First-principles data

Within GGA-PBE, Mg2C2O3S3 (space group C2) is found to have a hole eff. mass (directional harmonic avg.) of 3.661 m_e, a Voigt–Reuss–Hill shear modulus of 8.88 GPa, an E_VRH of 24.56 GPa, a polycrystalline Poisson's ratio ν (Hill average) of 0.383 and a longitudinal sound speed in the polycrystalline material of 4.917 km s⁻¹.
AlAuF4 (space group Cmmm) was studied in PBE+D4 (remark: doubtful), where its hole eff. mass (directional harmonic avg.) equals 1.692 m_e.
α-quartz SiO2 (space group P3221) (-1% uniaxial strain along [11-20]) was studied in GGA-PBEsol (remark: doubtful), where its hole eff. mass (directional harmonic avg.) equals 3.284 m_e.
wurtzite CdTe (space group P6_3mc) (+3% biaxial strain in the (0001) plane) was studied in GGA-PBE, where its hole eff. mass (directional harmonic avg.) equals 0.129 m_e, its elastic strain energy equals 11.93 meV per atom and its ⟨σ∥⟩ (tension positive) equals 1.811 GPa. Experimentally, unstrained CdTe (zincblende, F-43m) has a hole mass of 0.66 m_e (77 K).
Li5PO (space group F-43m) was studied in GGA-PBEsol, where its hole eff. mass (directional harmonic avg.) equals 0.332 m_e.
Ti2GeO6 (space group C2) was studied in WC (remark: doubtful), where its hole eff. mass (directional harmonic avg.) equals 2.650 m_e.
Within GGA-PBEsol, zinc-blende SiGe (space group F-43m) is found to have a hole eff. mass (directional harmonic avg.) of 0.147 m_e.
Within PW91, Zr2PbBaO6 (space group Pmm2) (+3% biaxial strain in the (001) plane) (remark: doubtful) is found to have a hole eff. mass (directional harmonic avg.) of 1.624 m_e.
Zr2LaNaO6 (space group P4/mmm) was studied in GGA-PBEsol (remark: doubtful), where its hole eff. mass (directional harmonic avg.) equals 1.418 m_e.
NbAlO4 (space group P2_1/c) was studied in GGA-PBEsol, where its hole eff. mass (directional harmonic avg.) equals 1.571 m_e.
Within GGA-PBE, AlGaO3 (space group R3c) (+1.2% biaxial strain in the (0001) plane) is found to have a hole eff. mass (directional harmonic avg.) of 1.674 m_e, an elastic strain energy of 4.006 meV per atom and a ⟨σ∥⟩ (tension positive) of 5.792 GPa.
Within r²SCAN, Al2Ga3InP6 (space group P3m1) is found to have a hole eff. mass (directional harmonic avg.) of 0.360 m_e.
I2O5 (space group P2_1/c) (+1.5% biaxial strain in the (010) plane) was studied in vdW-DF-C09, where its hole eff. mass (directional harmonic avg.) equals 4.481 m_e.
ordered In0.25Al0.75N (space group P3m1) (at 8 GPa) was studied in GGA-PBE, where its hole eff. mass (directional harmonic avg.) equals 0.754 m_e.
Within revTPSS, Sc2Mg3N4 (space group C2/c) is found to have a hole eff. mass (directional harmonic avg.) of 0.493 m_e.
ordered Zr0.5Ti0.5O2 (space group Cm) (-1.6% uniaxial strain along [010]) was studied in GGA-PBEsol (remark: doubtful), where its hole eff. mass (directional harmonic avg.) equals 4.121 m_e.